compound & space group & case & method & remark & result \\
\hline
ordered In$_{0.5}$Ga$_{0.5}$AlS$_3$ & R3 & - & DFT-PBEsol & - & orientationally averaged effective hole mass (harmonic average) 0.625 m_e \\
luzonite-type Ga$_{0.75}$In$_{0.25}$N & - & - & DFT-PBEsol & - & orientationally averaged effective hole mass (harmonic average) 0.278 m_e; Voigt–Reuss–Hill shear modulus 87.55 GPa; E$_{VRH}$ 224.4 GPa; elastic stiffness constant C$_{11}$ 239.8 GPa; elastic stiffness constant C$_{12}$ 137.3 GPa \\
ordered Cd$_{0.5}$Zn$_{0.5}$MnTe$_2$ & Cm & - & DFT-PBE & - & orientationally averaged effective hole mass (harmonic average) 0.206 m_e; maximum site-projected spin moment 4.799 μB \\
ordered Zn$_{0.8}$Hg$_{0.2}$S & I-4m2 & - & DFT (LDA) & - & orientationally averaged effective hole mass (harmonic average) 0.339 m_e; Voigt–Reuss–Hill shear modulus 27.71 GPa; E$_{VRH}$ 74.76 GPa; elastic stiffness constant C$_{11}$ 127.4 GPa; elastic stiffness constant C$_{12}$ 45.97 GPa \\
La4 Mg1 O1 S6 & P6$_3$mc & [0001] axis strained uniaxially by +3% & DFT (r2SCAN) & - & orientationally averaged effective hole mass (harmonic average) 0.818 m_e \\
GaAsP2S6 & R3 & - & vdW-DF-cx & - & orientationally averaged effective hole mass (harmonic average) 0.889 m_e \\
Si6GeC5 & P31m & -2% biaxial strain in the (0001) plane & DFT-PBE & - & orientationally averaged effective hole mass (harmonic average) 0.551 m_e; average in-plane stress (tensile positive) -10.05 GPa \\
Ge1 O3 Sn1 & C2/m & (001)-plane biaxial strain: +0.75% & vdW-DF-cx & - & orientationally averaged effective hole mass (harmonic average) 0.495 m_e \\
ordered In$_{0.25}$Ga$_{0.75}$P & R3m & - & DFT (LDA) & - & orientationally averaged effective hole mass (harmonic average) 0.209 m_e \\
PbO & Pmn21 & - & rev-vdW-DF2 & doubtful & orientationally averaged effective hole mass (harmonic average) 2.783 m_e \\
YLu2ScO6 & R3 & - & DFT (r2SCAN) & - & orientationally averaged effective hole mass (harmonic average) 1.257 m_e \\
ordered Ca$_{0.5}$Sr$_{0.5}$TiO$_3$ & Pmm2 & at the lattice parameters of CaSrHf$_2$O$_6$ & r²SCAN+rVV10 & doubtful & orientationally averaged effective hole mass (harmonic average) 1.799 m_e \\